Relaxed structures from a DFT study of W on Si's site at the Si core of the basal 90° Shockley partial in SiC (P63mc)

They can include metastable forms and reference structures, such as a clean host or a free molecule. Learned potentials proposed many of the starting structures, and made any amorphous part.

The defect in the dipole's cell (C448Si447W, net moment 2 μB), relaxed in r2SCAN:
896
Lattice="19.5304 -20.1947 -1.4829 17.7455 20.1947 1.5496 0 0 12.3107" pbc="T T T"
C 7.013 -2.979 -0.084
Si 5.336 -2.253 -0.105
C 19.106 -17.969 -0.037
Si 20.903 -17.345 -0.037
C 20.985 -15.45 -0.012
C 15.689 -15.426 -0.015
Si 17.463 -14.802 -0.01
Si 22.777 -14.826 -0.005
C 17.499 -12.909 0.012
C 22.815 -12.92 0.021
Si 15.735 -12.277 0.014
Si 21.041 -12.286 0.02
Si 26.389 -12.312 0.044
C 10.428 -10.416 0.025
C 15.735 -10.398 0.033
C 21.051 -10.39 0.039
C 26.4 -10.394 0.049
Si 13.961 -9.78 0.034
Si 19.271 -9.76 0.041
Si 24.619 -9.745 0.048
C 8.648 -7.952 0.006
Si 10.419 -7.357 0.038
C 31.826 -5.322 0.028
Si 6.936 -4.852 -0.033
Si 28.184 -4.576 0.028
C 33.758 -2.814 -0.005
C 28.176 -2.603 -0.015
Si 31.996 -2.152 -0.018
C 13.939 -7.901 0.052
C 19.248 -7.864 0.061
C 24.616 -7.828 0.063
C 29.979 -7.831 0.052
Si 15.694 -7.26 0.061
Si 21.019 -7.23 0.066
Si 26.401 -7.175 0.065
C 10.411 -5.508 0.062
C 15.641 -5.376 0.087
C 20.961 -5.339 0.089
C 26.386 -5.254 0.08
Si 12.137 -4.819 0.085
Si 17.387 -4.728 0.092
Si 22.728 -4.689 0.097
C 12.082 -2.934 0.133
C 17.27 -2.835 0.118
C 22.59 -2.797 0.139
Si 15.476 -2.219 0.127
Si 20.772 -2.185 0.128
C 20.559 -0.301 0.147
Si 18.758 0.325 0.134
Si 10.319 -2.407 0.157
Si 26.211 -2.057 0.156
C 15.249 -0.334 0.155
Si 13.423 0.279 0.199
Si 24.035 0.377 0.203
C 25.834 -0.205 0.317
C 9.896 -0.573 0.452
C 8.309 -0.558 1.1
C 29.622 -0.195 1.301
C 4.442 -2.875 1.446
Si 7.891 -2.391 1.442
Si 2.719 -2.213 1.449
C 2.935 -0.317 1.409
Si 4.762 0.294 1.363
Si 31.415 0.385 1.423
C 4.94 2.185 1.428
Si 6.778 2.769 1.437
Si 18.247 -17.333 1.504
C 23.658 -15.47 1.529
C 18.329 -15.441 1.525
Si 14.833 -14.778 1.527
Si 20.111 -14.812 1.53
C 14.856 -12.895 1.549
Si 7.767 -7.35 1.538
C 7.78 -5.495 1.521
C 31.009 -2.76 1.525
Si 34.684 -2.186 1.525
Si 29.215 -2.052 1.492
C 34.887 -0.292 1.487
Si 36.689 0.334 1.498
C 31.587 2.273 1.497
Si 33.362 2.881 1.51
Si 28.166 3.02 1.527
C 6.82 4.678 1.493
C 28.178 4.868 1.542
Si 29.948 5.449 1.539
C 12.209 9.776 1.549
Si 10.432 10.436 1.543
Si 15.778 10.407 1.55
C 15.804 12.309 1.528
C 21.101 12.284 1.533
Si 17.588 12.931 1.526
Si 22.873 12.888 1.535
Si 12.249 12.971 1.527
C 17.65 14.824 1.504
C 22.91 14.764 1.51
Si 14.111 15.483 1.503
Si 19.44 15.452 1.499
C 19.561 17.35 1.468
Si 17.819 17.996 1.468
C 20.151 -12.913 1.554
C 25.488 -12.944 1.575
Si 13.091 -12.273 1.551
Si 18.382 -12.283 1.555
Si 23.712 -12.293 1.566
C 13.087 -10.407 1.568
C 18.387 -10.394 1.575
C 23.725 -10.387 1.582
Si 11.312 -9.808 1.567
Si 16.612 -9.766 1.576
Si 21.942 -9.753 1.582
Si 27.293 -9.746 1.592
C 11.301 -7.946 1.578
C 16.586 -7.876 1.597
C 21.927 -7.849 1.601
C 27.298 -7.818 1.598
Si 13.052 -7.299 1.593
Si 18.349 -7.243 1.603
Si 23.706 -7.206 1.606
Si 29.084 -7.171 1.586
C 13.016 -5.425 1.62
C 18.289 -5.356 1.627
C 23.663 -5.306 1.626
C 29.097 -5.236 1.571
Si 9.542 -4.917 1.602
Si 14.749 -4.753 1.63
Si 20.047 -4.713 1.633
Si 30.932 -4.661 1.559
Si 25.445 -4.641 1.631
C 10.508 2.085 1.648
C 21.243 2.232 1.649
C 26.428 2.396 1.645
Si 12.301 2.769 1.648
Si 17.695 2.838 1.643
Si 22.982 2.88 1.65
C 12.235 4.672 1.604
C 17.611 4.727 1.613
C 22.917 4.764 1.614
Si 8.626 5.288 1.56
Si 14.019 5.331 1.604
Si 19.376 5.367 1.61
Si 24.66 5.435 1.6
C 8.636 7.22 1.554
C 13.992 7.239 1.579
C 19.338 7.259 1.585
C 24.641 7.304 1.58
C 29.953 7.319 1.559
Si 12.204 7.864 1.569
Si 17.558 7.88 1.579
Si 22.867 7.897 1.581
Si 28.179 7.921 1.563
C 17.551 9.771 1.557
C 22.856 9.768 1.564
Si 21.089 10.398 1.556
Si 26.397 10.38 1.567
C 9.557 -3.087 1.667
C 14.647 -2.86 1.663
C 19.919 -2.821 1.662
C 25.345 -2.742 1.684
Si 12.864 -2.26 1.682
Si 18.114 -2.201 1.66
Si 23.475 -2.153 1.673
C 17.91 -0.316 1.674
C 23.21 -0.275 1.727
Si 16.099 0.309 1.685
Si 21.408 0.341 1.686
C 15.933 2.202 1.652
C 12.573 -0.377 1.765
Si 10.703 0.186 1.892
Si 26.62 0.553 1.894
Si 7.493 0.207 2.747
Si 28.834 0.547 2.806
C 5.622 -0.359 2.873
C 19.106 -17.969 3.041
Si 20.903 -17.345 3.04
Si 6.936 -4.852 3.045
C 7.013 -2.979 2.993
Si 5.336 -2.253 2.973
C 32.242 -0.264 2.975
Si 2.078 0.322 2.957
Si 34.041 0.348 3.02
C 7.685 2.106 2.967
C 2.243 2.214 2.98
C 34.207 2.239 3.046
C 29.008 2.394 3.043
Si 4.057 2.827 2.975
Si 30.768 2.942 3.044
Si 5.93 5.334 3.033
C 14.985 14.839 3.044
C 20.293 14.808 3.043
Si 22.073 15.423 3.04
Si 16.786 15.465 3.039
C 16.907 17.363 3.014
C 20.985 -15.45 3.065
C 15.689 -15.426 3.062
Si 17.463 -14.802 3.068
Si 22.777 -14.826 3.072
C 17.499 -12.909 3.09
C 22.815 -12.92 3.099
Si 15.735 -12.277 3.092
Si 21.041 -12.286 3.097
Si 26.389 -12.314 3.122
C 10.428 -10.417 3.102
C 15.735 -10.398 3.111
C 21.052 -10.39 3.117
C 26.399 -10.396 3.127
Si 13.961 -9.78 3.111
Si 19.271 -9.76 3.118
Si 24.619 -9.746 3.125
C 8.648 -7.952 3.084
C 13.939 -7.902 3.13
C 19.248 -7.863 3.138
C 24.616 -7.828 3.141
C 29.977 -7.826 3.125
Si 10.419 -7.357 3.116
Si 15.693 -7.26 3.139
Si 21.02 -7.23 3.144
Si 26.401 -7.177 3.141
C 10.411 -5.508 3.14
C 31.82 -5.319 3.1
Si 28.183 -4.576 3.109
C 33.746 -2.812 3.066
C 28.174 -2.602 3.072
Si 31.976 -2.151 3.05
Si 9.543 2.693 3.139
C 9.527 4.627 3.118
C 14.933 4.71 3.15
C 25.542 4.834 3.139
C 30.812 4.815 3.072
Si 11.319 5.297 3.133
Si 16.707 5.354 3.146
Si 22.027 5.384 3.148
Si 27.299 5.466 3.092
C 11.31 7.22 3.11
C 16.67 7.252 3.121
C 21.994 7.269 3.124
C 27.294 7.326 3.101
Si 9.531 7.865 3.094
Si 14.885 7.872 3.114
Si 20.219 7.885 3.12
Si 25.519 7.913 3.115
C 9.538 9.788 3.081
C 14.884 9.771 3.092
C 20.208 9.768 3.099
C 25.511 9.774 3.107
Si 13.107 10.415 3.085
Si 18.439 10.404 3.092
Si 23.738 10.387 3.099
C 13.132 12.326 3.068
C 18.46 12.299 3.068
C 23.74 12.26 3.079
Si 14.925 12.943 3.064
Si 20.237 12.919 3.067
C 15.64 -5.376 3.164
C 20.964 -5.338 3.166
C 26.386 -5.257 3.154
Si 12.137 -4.819 3.163
Si 17.386 -4.728 3.17
Si 22.733 -4.691 3.173
C 12.082 -2.934 3.211
C 17.267 -2.836 3.195
C 22.611 -2.797 3.206
Si 10.319 -2.407 3.234
Si 15.474 -2.219 3.204
Si 20.782 -2.186 3.2
Si 26.226 -2.07 3.209
C 15.248 -0.334 3.232
C 20.567 -0.302 3.22
Si 18.761 0.324 3.21
C 13.242 2.171 3.2
C 18.6 2.216 3.185
C 23.863 2.263 3.195
Si 15.015 2.818 3.185
Si 20.352 2.853 3.183
Si 25.567 2.974 3.181
C 20.272 4.739 3.153
Si 13.422 0.279 3.277
Si 24.042 0.372 3.279
C 25.839 -0.215 3.387
C 9.896 -0.573 3.53
C 8.309 -0.558 4.178
C 29.624 -0.196 4.38
Si 4.762 0.294 4.441
C 4.442 -2.875 4.524
Si 7.891 -2.391 4.519
Si 2.719 -2.213 4.526
C 2.935 -0.317 4.487
Si 31.415 0.385 4.501
C 4.939 2.185 4.505
Si 6.778 2.769 4.515
C 19.563 17.349 4.545
Si 17.821 17.996 4.545
C 18.013 19.892 4.518
Si 18.247 -17.333 4.582
C 23.658 -15.47 4.607
C 18.329 -15.441 4.603
Si 14.832 -14.779 4.605
Si 20.111 -14.812 4.608
C 14.856 -12.896 4.627
C 20.151 -12.913 4.631
Si 13.09 -12.274 4.629
Si 18.382 -12.283 4.633
Si 23.712 -12.294 4.643
C 13.087 -10.407 4.646
Si 11.312 -9.808 4.644
Si 7.767 -7.35 4.616
C 7.78 -5.495 4.599
C 29.099 -5.238 4.648
Si 30.933 -4.662 4.635
C 31.01 -2.761 4.601
Si 34.684 -2.186 4.596
Si 29.218 -2.053 4.571
C 34.887 -0.292 4.563
Si 36.689 0.334 4.575
C 31.588 2.273 4.575
Si 33.362 2.881 4.588
Si 28.166 3.019 4.605
C 6.82 4.677 4.571
C 28.178 4.867 4.62
Si 8.626 5.288 4.638
Si 29.947 5.449 4.617
C 8.636 7.219 4.631
C 29.953 7.318 4.637
Si 12.204 7.863 4.646
Si 28.179 7.92 4.641
C 12.208 9.777 4.626
C 17.552 9.771 4.634
C 22.856 9.767 4.641
Si 10.432 10.437 4.619
Si 15.778 10.406 4.627
Si 21.089 10.398 4.634
Si 26.397 10.38 4.644
C 15.805 12.308 4.605
C 21.101 12.284 4.611
Si 17.589 12.931 4.603
Si 22.873 12.887 4.613
Si 12.247 12.973 4.602
C 17.651 14.823 4.581
C 22.911 14.764 4.588
Si 14.107 15.484 4.577
Si 19.441 15.452 4.577
C 25.488 -12.944 4.653
C 18.387 -10.395 4.652
C 23.725 -10.388 4.66
Si 16.612 -9.766 4.654
Si 21.941 -9.754 4.66
Si 27.293 -9.748 4.669
C 11.301 -7.946 4.655
C 16.586 -7.876 4.674
C 21.927 -7.85 4.679
C 27.299 -7.821 4.675
Si 13.052 -7.299 4.671
Si 18.349 -7.243 4.68
Si 23.706 -7.208 4.684
Si 29.084 -7.173 4.663
C 13.016 -5.425 4.698
C 18.289 -5.356 4.703
C 23.663 -5.308 4.705
Si 9.542 -4.917 4.68
Si 14.749 -4.753 4.708
Si 20.047 -4.714 4.709
Si 25.446 -4.646 4.701
C 9.557 -3.087 4.744
C 14.646 -2.86 4.741
C 19.92 -2.821 4.732
C 25.349 -2.747 4.73
Si 18.115 -2.201 4.734
Si 23.477 -2.155 4.747
C 17.911 -0.316 4.749
C 10.508 2.085 4.726
C 15.933 2.202 4.729
C 21.244 2.231 4.727
C 26.429 2.392 4.72
Si 12.301 2.769 4.726
Si 17.696 2.838 4.719
Si 22.983 2.879 4.727
C 12.235 4.672 4.682
C 17.611 4.727 4.69
C 22.918 4.763 4.691
Si 14.019 5.331 4.682
Si 19.376 5.366 4.687
Si 24.661 5.433 4.677
C 13.991 7.239 4.656
C 19.338 7.259 4.662
C 24.641 7.302 4.657
Si 17.558 7.88 4.657
Si 22.868 7.896 4.658
Si 12.864 -2.26 4.76
C 12.573 -0.378 4.843
C 23.212 -0.277 4.803
Si 16.099 0.309 4.761
Si 21.41 0.34 4.762
Si 10.703 0.186 4.97
Si 26.62 0.549 4.97
Si 7.493 0.207 5.825
Si 28.834 0.543 5.885
C 5.622 -0.359 5.951
Si 2.077 0.322 6.034
C 7.685 2.106 6.045
C 19.106 -17.97 6.118
Si 20.903 -17.345 6.118
C 20.985 -15.45 6.143
C 15.689 -15.426 6.14
Si 17.463 -14.802 6.145
Si 6.936 -4.852 6.123
C 7.013 -2.979 6.071
C 33.758 -2.814 6.138
Si 5.336 -2.253 6.051
Si 31.996 -2.153 6.119
C 32.245 -0.264 6.052
Si 34.042 0.349 6.097
C 2.243 2.214 6.057
C 34.208 2.239 6.124
C 29.008 2.39 6.121
Si 4.057 2.827 6.052
Si 30.767 2.94 6.122
Si 5.93 5.334 6.111
C 13.132 12.325 6.143
C 18.46 12.299 6.146
Si 14.925 12.943 6.14
Si 20.237 12.919 6.145
C 14.985 14.838 6.118
C 20.293 14.807 6.121
Si 22.073 15.423 6.118
Si 16.786 15.465 6.115
C 16.907 17.363 6.087
Si 22.777 -14.826 6.15
C 17.499 -12.909 6.168
C 22.815 -12.92 6.177
Si 15.735 -12.278 6.169
Si 21.041 -12.286 6.175
Si 26.389 -12.313 6.2
C 10.428 -10.417 6.18
C 15.735 -10.398 6.189
C 21.051 -10.391 6.194
C 26.4 -10.395 6.206
Si 13.962 -9.78 6.189
Si 19.271 -9.761 6.196
Si 24.619 -9.747 6.203
C 8.648 -7.952 6.161
C 13.939 -7.902 6.207
C 19.247 -7.864 6.216
C 24.616 -7.831 6.219
C 29.98 -7.833 6.199
Si 10.419 -7.357 6.194
Si 15.694 -7.26 6.216
Si 21.018 -7.232 6.221
Si 26.402 -7.182 6.215
C 10.411 -5.508 6.218
C 15.641 -5.376 6.242
C 20.961 -5.34 6.243
C 26.388 -5.265 6.225
C 31.826 -5.323 6.172
Si 12.137 -4.819 6.241
Si 17.387 -4.728 6.247
Si 22.728 -4.693 6.249
Si 28.187 -4.581 6.187
C 28.184 -2.606 6.154
Si 9.543 2.693 6.216
C 9.527 4.627 6.196
C 14.933 4.71 6.227
C 20.272 4.739 6.23
C 25.542 4.833 6.217
C 30.812 4.814 6.15
Si 11.319 5.296 6.211
Si 16.707 5.354 6.224
Si 22.027 5.385 6.224
Si 27.299 5.464 6.171
C 11.31 7.22 6.187
C 16.671 7.252 6.199
C 21.994 7.27 6.201
C 27.294 7.325 6.179
Si 9.531 7.865 6.171
Si 14.885 7.872 6.192
Si 20.218 7.885 6.197
Si 25.519 7.912 6.192
C 9.538 9.787 6.158
C 14.884 9.771 6.17
C 20.208 9.768 6.176
C 25.511 9.773 6.185
Si 13.108 10.414 6.162
Si 18.439 10.404 6.169
Si 23.738 10.386 6.177
C 23.74 12.259 6.157
C 12.082 -2.934 6.289
C 17.27 -2.835 6.272
C 22.595 -2.799 6.273
Si 10.319 -2.407 6.312
Si 15.475 -2.219 6.282
Si 20.775 -2.186 6.272
Si 26.224 -2.066 6.256
C 15.249 -0.334 6.309
C 20.564 -0.302 6.295
Si 18.76 0.324 6.286
C 13.242 2.171 6.277
C 18.599 2.216 6.262
C 23.862 2.264 6.273
Si 15.015 2.818 6.262
Si 20.35 2.854 6.259
Si 25.568 2.971 6.258
Si 13.423 0.279 6.355
Si 24.037 0.374 6.356
C 25.832 -0.217 6.463
C 9.896 -0.573 6.607
C 8.309 -0.558 7.256
C 29.627 -0.198 7.46
Si 4.761 0.294 7.518
C 4.441 -2.875 7.602
Si 7.891 -2.391 7.597
Si 2.718 -2.213 7.604
Si 29.282 -2.066 7.634
C 2.935 -0.317 7.564
C 34.887 -0.292 7.64
Si 31.417 0.385 7.579
C 4.939 2.185 7.583
Si 6.778 2.769 7.592
C 6.82 4.677 7.648
C 19.562 17.349 7.622
Si 17.819 17.996 7.622
C 18.012 19.892 7.596
Si 18.247 -17.333 7.66
C 23.658 -15.47 7.685
C 18.329 -15.441 7.681
Si 14.832 -14.779 7.683
Si 20.111 -14.812 7.686
C 14.856 -12.896 7.705
C 20.151 -12.913 7.709
C 25.489 -12.943 7.731
Si 13.091 -12.274 7.706
Si 18.382 -12.284 7.71
Si 23.713 -12.293 7.722
C 13.087 -10.407 7.724
C 18.387 -10.395 7.73
C 23.725 -10.387 7.738
Si 11.312 -9.808 7.722
Si 16.612 -9.766 7.732
Si 21.94 -9.756 7.738
Si 27.292 -9.745 7.749
C 11.301 -7.946 7.733
Si 7.767 -7.351 7.694
Si 13.052 -7.299 7.748
Si 29.091 -7.18 7.736
C 7.78 -5.495 7.676
C 29.115 -5.258 7.714
Si 30.946 -4.667 7.707
C 25.282 -2.788 7.724
C 31.053 -2.768 7.661
Si 34.684 -2.186 7.675
Si 36.689 0.333 7.652
C 31.589 2.273 7.653
Si 33.362 2.881 7.666
Si 28.164 3.014 7.683
C 28.178 4.865 7.698
Si 8.626 5.288 7.716
Si 29.947 5.448 7.695
C 8.636 7.22 7.709
C 13.992 7.239 7.734
C 19.338 7.259 7.74
C 24.641 7.302 7.735
C 29.953 7.317 7.715
Si 12.205 7.863 7.724
Si 17.558 7.88 7.734
Si 22.868 7.896 7.736
Si 28.179 7.92 7.719
C 12.209 9.776 7.704
C 17.551 9.771 7.712
C 22.856 9.767 7.719
Si 10.433 10.435 7.695
Si 15.778 10.407 7.705
Si 21.089 10.397 7.712
Si 26.397 10.38 7.722
C 15.804 12.308 7.683
C 21.101 12.284 7.689
Si 17.588 12.931 7.681
Si 22.873 12.887 7.69
Si 12.249 12.97 7.677
C 17.65 14.824 7.658
C 22.91 14.764 7.666
Si 14.111 15.483 7.651
Si 19.44 15.452 7.654
C 16.586 -7.876 7.752
C 21.923 -7.854 7.757
C 27.3 -7.814 7.755
Si 18.349 -7.243 7.758
Si 23.701 -7.215 7.761
C 13.017 -5.425 7.776
C 18.29 -5.356 7.781
C 23.651 -5.321 7.781
Si 9.542 -4.917 7.758
Si 14.749 -4.753 7.785
Si 20.047 -4.713 7.787
Si 25.428 -4.667 7.757
C 9.557 -3.087 7.822
C 14.647 -2.86 7.818
C 19.923 -2.82 7.812
Si 12.865 -2.26 7.838
Si 18.116 -2.201 7.812
Si 23.447 -2.148 7.814
C 17.912 -0.315 7.827
Si 16.099 0.309 7.839
Si 21.403 0.343 7.838
C 10.508 2.085 7.804
C 15.933 2.202 7.806
C 21.24 2.233 7.803
C 26.429 2.388 7.796
Si 12.301 2.769 7.803
Si 17.696 2.838 7.797
Si 22.977 2.885 7.803
C 12.236 4.672 7.76
C 17.612 4.727 7.768
C 22.916 4.767 7.767
Si 14.019 5.331 7.759
Si 19.376 5.367 7.764
Si 24.66 5.433 7.754
C 12.574 -0.377 7.92
C 23.201 -0.271 7.879
Si 10.703 0.186 8.047
Si 26.603 0.531 8.065
Si 7.493 0.207 8.902
C 5.622 -0.359 9.029
Si 28.826 0.53 8.967
C 7.013 -2.979 9.149
Si 5.335 -2.253 9.128
C 32.246 -0.265 9.131
Si 2.077 0.322 9.112
C 7.685 2.106 9.122
C 2.243 2.214 9.135
Si 4.057 2.827 9.13
C 19.106 -17.969 9.196
Si 20.903 -17.345 9.196
C 20.985 -15.45 9.221
C 15.689 -15.426 9.217
Si 17.463 -14.802 9.223
Si 22.777 -14.826 9.228
C 17.499 -12.909 9.245
Si 15.735 -12.278 9.247
C 8.648 -7.952 9.239
Si 6.936 -4.852 9.2
C 33.757 -2.814 9.222
C 28.387 -2.68 9.21
Si 31.994 -2.154 9.204
Si 34.043 0.348 9.175
C 34.208 2.238 9.202
C 29.006 2.384 9.2
Si 30.765 2.937 9.2
C 30.811 4.812 9.228
Si 5.93 5.334 9.188
Si 27.298 5.464 9.247
Si 9.531 7.866 9.249
C 9.538 9.789 9.236
C 14.884 9.771 9.247
Si 13.107 10.415 9.24
Si 18.439 10.404 9.247
C 13.131 12.326 9.221
C 18.46 12.3 9.224
C 23.74 12.259 9.235
Si 14.925 12.943 9.218
Si 20.236 12.919 9.223
C 14.984 14.839 9.196
C 20.293 14.808 9.199
Si 22.073 15.423 9.196
Si 16.786 15.465 9.193
C 16.907 17.363 9.166
C 22.815 -12.92 9.254
Si 21.041 -12.287 9.253
Si 26.389 -12.313 9.277
C 10.428 -10.417 9.258
C 15.735 -10.398 9.266
C 21.051 -10.391 9.273
C 26.4 -10.394 9.283
Si 13.962 -9.78 9.267
Si 19.271 -9.761 9.274
Si 24.621 -9.744 9.281
C 13.939 -7.902 9.285
C 19.247 -7.864 9.294
C 24.619 -7.823 9.297
C 29.979 -7.829 9.281
Si 10.419 -7.357 9.271
Si 15.694 -7.26 9.294
Si 21.018 -7.231 9.299
Si 26.405 -7.165 9.297
C 10.411 -5.508 9.295
C 15.641 -5.376 9.319
C 20.962 -5.339 9.321
C 31.825 -5.32 9.256
C 26.393 -5.213 9.308
Si 12.137 -4.819 9.318
Si 17.387 -4.728 9.325
Si 22.73 -4.692 9.329
Si 28.245 -4.597 9.262
W 26.34 -2.149 9.338
C 18.598 2.217 9.341
Si 9.544 2.693 9.294
Si 15.016 2.818 9.34
Si 20.349 2.855 9.338
Si 25.564 2.969 9.334
C 9.527 4.627 9.273
C 14.933 4.71 9.305
C 20.271 4.74 9.308
C 25.542 4.832 9.293
Si 11.319 5.297 9.288
Si 16.707 5.354 9.301
Si 22.026 5.385 9.303
C 11.31 7.22 9.265
C 16.671 7.252 9.277
C 21.994 7.27 9.279
C 27.294 7.325 9.256
Si 14.885 7.872 9.27
Si 20.218 7.885 9.275
Si 25.519 7.913 9.269
C 20.208 9.768 9.254
C 25.511 9.773 9.262
Si 23.738 10.386 9.255
C 12.082 -2.934 9.367
C 17.27 -2.835 9.35
C 22.605 -2.796 9.36
Si 10.32 -2.407 9.39
Si 15.476 -2.219 9.359
Si 20.778 -2.185 9.354
C 15.249 -0.334 9.387
C 20.563 -0.3 9.375
Si 13.423 0.279 9.432
Si 18.759 0.325 9.365
Si 24.006 0.394 9.442
C 13.242 2.171 9.355
C 23.848 2.278 9.35
C 25.777 -0.155 9.572
C 9.896 -0.573 9.685
C 8.309 -0.558 10.333
C 29.633 -0.202 10.538
C 2.935 -0.317 10.642
Si 4.761 0.294 10.596
Si 18.247 -17.333 10.738
C 4.441 -2.875 10.679
Si 7.891 -2.391 10.675
Si 2.718 -2.213 10.682
Si 29.281 -2.065 10.731
C 34.887 -0.292 10.72
Si 36.689 0.334 10.731
Si 31.42 0.383 10.657
C 4.939 2.185 10.661
C 31.589 2.272 10.731
Si 6.778 2.769 10.67
Si 33.362 2.88 10.743
C 6.82 4.678 10.726
C 17.65 14.824 10.736
C 22.91 14.764 10.744
Si 14.111 15.483 10.732
Si 19.44 15.452 10.732
C 19.561 17.35 10.7
Si 17.819 17.996 10.7
C 18.012 19.892 10.674
C 23.658 -15.47 10.763
C 18.329 -15.441 10.759
Si 14.832 -14.779 10.76
Si 20.111 -14.812 10.763
C 14.856 -12.896 10.782
C 20.151 -12.913 10.787
C 25.488 -12.943 10.809
Si 13.091 -12.273 10.784
Si 18.382 -12.283 10.788
Si 23.713 -12.293 10.799
C 13.087 -10.407 10.801
C 18.387 -10.395 10.808
C 23.726 -10.386 10.815
Si 11.312 -9.808 10.8
Si 16.612 -9.766 10.809
Si 21.941 -9.754 10.815
Si 27.292 -9.744 10.825
C 11.301 -7.946 10.81
C 16.586 -7.876 10.83
C 21.926 -7.851 10.834
C 27.3 -7.812 10.831
Si 7.767 -7.35 10.771
Si 13.052 -7.299 10.826
Si 18.349 -7.243 10.836
Si 23.704 -7.208 10.84
Si 29.09 -7.178 10.824
C 7.78 -5.495 10.754
C 29.114 -5.253 10.815
Si 9.542 -4.917 10.835
Si 30.946 -4.666 10.797
C 31.053 -2.767 10.773
Si 34.683 -2.186 10.757
Si 28.166 3.021 10.76
C 12.236 4.673 10.837
C 17.612 4.727 10.846
C 22.915 4.768 10.848
C 28.179 4.869 10.775
Si 8.626 5.288 10.793
Si 14.019 5.331 10.837
Si 19.376 5.367 10.843
Si 24.66 5.433 10.832
Si 29.948 5.449 10.772
C 8.636 7.221 10.787
C 13.992 7.239 10.812
C 19.338 7.259 10.818
C 24.641 7.303 10.812
C 29.954 7.319 10.792
Si 12.205 7.864 10.802
Si 17.558 7.88 10.812
Si 22.867 7.896 10.814
Si 28.179 7.92 10.796
C 12.209 9.776 10.782
C 17.551 9.771 10.79
C 22.856 9.767 10.796
Si 10.433 10.437 10.775
Si 15.778 10.407 10.783
Si 21.089 10.398 10.789
Si 26.397 10.38 10.8
C 15.803 12.309 10.761
C 21.101 12.284 10.766
Si 17.588 12.932 10.759
Si 22.873 12.887 10.768
Si 12.248 12.971 10.758
C 13.017 -5.425 10.853
C 18.29 -5.355 10.859
C 23.656 -5.311 10.86
Si 14.749 -4.753 10.863
Si 20.047 -4.713 10.866
Si 25.43 -4.638 10.879
C 9.557 -3.087 10.9
C 14.648 -2.86 10.896
C 19.923 -2.82 10.892
Si 12.865 -2.26 10.915
Si 18.116 -2.2 10.891
Si 23.444 -2.142 10.919
C 17.911 -0.315 10.906
Si 16.099 0.309 10.917
Si 21.397 0.345 10.923
C 10.508 2.085 10.881
C 15.933 2.202 10.885
C 21.238 2.235 10.884
C 26.427 2.408 10.882
Si 12.301 2.769 10.881
Si 17.695 2.839 10.875
Si 22.976 2.886 10.884
C 25.272 -2.748 10.989
C 12.574 -0.377 10.998
C 23.188 -0.268 10.967
Si 10.703 0.186 11.125
Si 26.607 0.564 11.131
Si 7.493 0.207 11.98
Si 28.833 0.544 12.035
C 5.622 -0.359 12.106
C 32.246 -0.264 12.211
Si 2.077 0.322 12.19
C 7.685 2.106 12.2
C 2.243 2.214 12.213
Si 4.057 2.827 12.208
C 16.907 17.363 12.246
Si 34.043 0.349 12.254
C 34.208 2.239 12.28
C 29.008 2.391 12.276
Si 30.767 2.941 12.277
C 30.812 4.814 12.305
Si 5.93 5.334 12.266
Si 27.299 5.467 12.325
C 11.31 7.221 12.343
C 27.294 7.327 12.334
Si 9.531 7.866 12.327
Si 14.885 7.872 12.347
Si 25.519 7.913 12.347
C 9.538 9.79 12.314
C 14.884 9.772 12.325
C 20.208 9.769 12.332
C 25.511 9.773 12.34
Si 13.107 10.415 12.318
Si 18.439 10.404 12.325
Si 23.738 10.387 12.332
C 13.131 12.327 12.3
C 18.46 12.3 12.302
C 23.74 12.26 12.312
Si 14.925 12.943 12.297
Si 20.236 12.919 12.3
C 14.984 14.84 12.276
C 20.293 14.808 12.276
Si 22.073 15.423 12.273
Si 16.786 15.465 12.272
C 13.242 2.171 12.433
C 18.598 2.217 12.419
C 23.861 2.267 12.427
Si 9.544 2.693 12.372
Si 15.015 2.818 12.418
Si 20.349 2.855 12.417
Si 25.565 2.979 12.416
C 9.527 4.627 12.351
C 14.933 4.71 12.383
C 20.271 4.74 12.387
C 25.541 4.838 12.374
Si 11.319 5.297 12.366
Si 16.707 5.354 12.379
Si 22.026 5.386 12.382
C 16.671 7.252 12.354
C 21.994 7.271 12.357
Si 20.218 7.885 12.353
C 18.012 19.892 13.752
